First-principles data

* BiTaF8 in Cmmm, No. 65, at p = 1.5 GPa: PBE+D3(BJ) lattice constant a 5.101 Å, lattice constant b 7.160 Å, lattice constant c 7.363 Å, density 6.692 g/cm³, mean distance to the nearest neighbour 2.017 Å, mean distance from the Bi site to its 2 nearest neighbours 2.240 Å
* La3NbO7 in Cmcm, No. 63, -1.2% [100] uniaxial strain: DFT-LDA hole mass (harmonic mean over directions) 2.150 m_e, energy relative to the unstrained cell 1.152 meV/atom, uniaxial stress, positive in tension -2.057 GPa
* LaCu4Ni in Cmmm, No. 65, -3% equibiaxial strain in (001): GGA-PBEsol density of states within about 0.2 eV of the Fermi level 0.536 states/eV per atom, energy relative to the unstrained cell 19.00 meV/atom, mean in-plane stress, positive in tension -7.123 GPa
* Zn4As2S in P3m1, No. 156: LAK density of states within about 0.2 eV of the Fermi level 0.046 states/eV per atom